orthorhombic YSc₃Sb₃Te (Amm2); DFT-r2SCAN; E_f -1.26 eV/atom
tetragonal Sr₂TaNb₄O₉ (P4/mmm), point defect N_O (next to 2 Ta), 1 of 18 replaced; DFT-HSE06; density of states N(E) averaged over approximately E_F ± 0.4 eV 0.104 states/eV per atom